Within r²SCAN, a (1 1 0)-oriented surface of bismuth gallium oxide (Bi3GaO6) (space group Cmc21) (top layer O, then Bi, O and Ga) is found to have a tensile surface stress τ averaged over in-plane directions of 0.7 N/m.

The (010) surface of KBaFeO3 (space group Cmce) (ending in K over O) was studied in r2SCAN+U, where its tensile surface stress τ averaged over in-plane directions equals 0.9 N/m.

Within r²SCAN, the eta2-CuAl(3 1 -3) surface (top layer Al, then CuAl) is found to have a tensile surface stress τ averaged over in-plane directions of 1.7 N/m.

Within r2SCAN+U, a (1 1 -1)-oriented surface of cesium sodium manganese fluoride (Cs2NaMnF6) (space group C2/m) (top layer Cs, then F) is found to have a tensile surface stress τ averaged over in-plane directions of 0.0 N/m.

The (112) surface of SmZn2Al2 (space group I4/mmm) (ending in Zn over SmAl2) was studied in r²SCAN, where its tensile surface stress τ averaged over in-plane directions equals 1.0 N/m.

the intermetallic Hf2Ga(1 0 0) surface (space group I4/mcm) (top layer Hf, then Ga) was studied in r²SCAN, where its tensile surface stress τ averaged over in-plane directions equals -0.6 N/m.

The (001) surface of Pt2GaSn (space group P21/m) (ending in Ga over 2 Pt) was studied in r²SCAN, where its tensile surface stress τ averaged over in-plane directions equals -0.2 N/m.

Within r²SCAN, the intermetallic Ca2Pt2Al(1 0 0) surface (space group C2/c) (top layer Ca, then Pt) is found to have a tensile surface stress τ averaged over in-plane directions of 1.6 N/m.

Within r²SCAN, the intermetallic BaTl2(0001) surface (space group P63/mmc) (top layer a half-occupied layer of Ba, then Tl) is found to have a tensile surface stress τ averaged over in-plane directions of 0.1 N/m.

the BaMgTe2O7(0 1 0) surface (space group Ama2) (top layer Ba, then 2 O) was studied in r²SCAN, where its tensile surface stress τ averaged over in-plane directions equals -0.8 N/m.

Within r²SCAN, the intermetallic YCoAl2(0 0 1) surface (space group Cmcm) (top layer Al, then YCo) is found to have a tensile surface stress τ averaged over in-plane directions of 1.3 N/m.

Within r²SCAN, a (1 0 1)-oriented surface of barium aluminum silicide (BaAl2Si2) (space group I4/mmm) (top layer a half-occupied layer of Ba, then Al) is found to have a tensile surface stress τ averaged over in-plane directions of 0.0 N/m.

Within r²SCAN, the cubic perovskite CsYbF3(1 1 0) surface (top layer a half-occupied layer of F, then CsYbF) is found to have a tensile surface stress τ averaged over in-plane directions of 0.4 N/m.

A (0 0 1)-oriented surface of copper silicide (Cu3Si) (space group I4/mmm) (top layer a half-occupied layer of CuSi, then 2 Cu) was studied in r²SCAN, where its tensile surface stress τ averaged over in-plane directions equals 1.0 N/m.

A (1 0 3)-oriented surface of barium chromium arsenide (BaCr2As2) (space group I4/mmm) (top layer Cr, then As) was studied in r²SCAN, where its tensile surface stress τ averaged over in-plane directions equals 0.5 N/m.

A (1 0 0)-oriented surface of platinum aluminum silicide (PtAlSi) (space group F-43m) (top layer a half-occupied layer of Pt, then AlSi) was studied in r²SCAN, where its tensile surface stress τ averaged over in-plane directions equals 1.0 N/m.

The (001) surface of Sc3Sb2Se (space group Immm) (ending in half a plane of ScSe over Sc) was studied in r²SCAN, where its tensile surface stress τ averaged over in-plane directions equals 0.4 N/m.

the intermetallic TbNiGa(1 0 0) surface (space group Pnma) (top layer Tb, then Ga) was studied in r²SCAN, where its tensile surface stress τ averaged over in-plane directions equals 1.2 N/m.

Within r²SCAN, the (0001) surface of LaScPt2Si2 (space group P-3m1) (ending in half a plane of La over PtSi) is found to have a tensile surface stress τ averaged over in-plane directions of 0.8 N/m.

the intermetallic UFeGa5(1 1 2) surface (space group P4/mmm) (top layer 2 Ga, then UFeGa) was studied in r²SCAN, where its tensile surface stress τ averaged over in-plane directions equals 0.7 N/m.

The (100) surface of Sc5Ge4 (space group Pnma) (ending in Ge over 2 Sc and 2 Sc) was studied in r²SCAN, where its tensile surface stress τ averaged over in-plane directions equals 1.3 N/m.

A (0 1 0)-oriented surface of iron boride (FeB2) (space group Pnma) (top layer B, then Fe) was studied in r²SCAN, where its tensile surface stress τ averaged over in-plane directions equals -0.9 N/m.

A (0 0 1)-oriented surface of cerium thulium sulfide (Ce4Tm11S22) (space group C2/m) (top layer S, then S) was studied in r²SCAN, where its tensile surface stress τ averaged over in-plane directions equals 1.3 N/m.

The (11-21) surface of Mg2MoB6 (space group P6/mmm) (ending in 3 B over Mg2Mo) was studied in r²SCAN, where its tensile surface stress τ averaged over in-plane directions equals 2.3 N/m.

the Pr4N2Te3(0 1 1) surface (space group Pnma) (top layer Te, then Pr) was studied in r2SCAN+rVV10 (remark: 4f levels left out), where its tensile surface stress τ averaged over in-plane directions equals -0.3 N/m.

Within r²SCAN, a (1 1 0)-oriented surface of barium nickel sulfide (BaNiS2) (space group P4/nmm) (top layer a half-occupied layer of S, then BaNiS) is found to have a tensile surface stress τ averaged over in-plane directions of 0.3 N/m.

the intermetallic Ca3Au(0 0 1) surface (space group Pnma) (top layer 2 Ca, then Ca) was studied in r²SCAN, where its tensile surface stress τ averaged over in-plane directions equals 0.5 N/m.

the HfZrSbP(10-10) surface (space group P63mc) (top layer Sb (out of HfZrSb), then HfZr (out of HfZrSb) and 2 P) was studied in r²SCAN, where its tensile surface stress τ averaged over in-plane directions equals 0.4 N/m.

the intermetallic W2Rh3Zn(1 0 0) surface (space group P4/mmm) (top layer a half-occupied layer of Rh, then W2Zn) was studied in r²SCAN, where its tensile surface stress τ averaged over in-plane directions equals 2.0 N/m.

A (1 0 0)-oriented surface of titanium nitride (Ti4N) (space group Cmmm) (top layer Ti, then Ti2N) was studied in r²SCAN, where its tensile surface stress τ averaged over in-plane directions equals 0.9 N/m.

Within r²SCAN, the (001) surface of LaPt2B2C (space group I4/mmm) (ending in half a plane of Pt over B) is found to have a tensile surface stress τ averaged over in-plane directions of -0.2 N/m.

Within r²SCAN, the (10-11) surface of Y2AuAl6Si4 (space group R-3m) (ending in Y over Al) is found to have a tensile surface stress τ averaged over in-plane directions of 0.5 N/m.